[rev-vdW-DF2] atomic Cl on the Mo/Si-terminated tetragonal MoSi2(110) surface, 1.9 Cl atoms/nm², most stable site: height of Cl above the clean surface's top atoms = 2.41 Å, distance from Cl to the nearest Mo = 2.39 Å, Bader charge of Cl = -0.56 e
[rev-vdW-DF2] subsurface interstitial Cl under the Si-terminated IrSi(011) surface, axes b < a < c, 1.3 Cl atoms/nm², most stable site 2.15 to 4.3 Å deep (remark: a whole plane shifted sideways, so it may depend on the slab's size; metastable, as a structure with a displaced host atom lies lower): height of Cl above the clean surface's top atoms = -4.07 Å, distance from Cl to the nearest Si = 2.18 Å, distance from Cl to the nearest Ir = 2.26 Å, Bader charge of Cl = -0.59 e